At the r2SCAN on HSE06 geometries level, substitutional Mg on the In site complexed with the In vacancy in cubic In2O3 (charge -1, spin 1/2, on the In site with 6 O at a mean 2.18 Å and the In site with 6 O at a mean 2.19 Å, about C1 symmetry, nucleus: In with 6 O at 2.09 to 2.49 Å, 3.33 Å from the atom with the most spin) (remark: the isotropic part lacks core polarization) shows a ¹¹⁵In isotropic hyperfine constant of -36.5 MHz and a b(¹¹⁵In) (A∥ = a + 2b) of 0.81 MHz.

At the r2SCAN on HSE06 geometries level, Au on Ga's site in InGaZnO4 (P2/m) (Ga and Zn ordered in rows, charge +1, spin 1/2, about Cs symmetry, nucleus: In with 6 O at 2.13 to 2.23 Å, 4.85 Å from the atom with the most spin, mean of 2 alike) (remark: the isotropic part lacks core polarization) shows a ¹¹⁵In isotropic hyperfine constant of -5.94 MHz and a b(¹¹⁵In) (A∥ = a + 2b) of 0.28 MHz.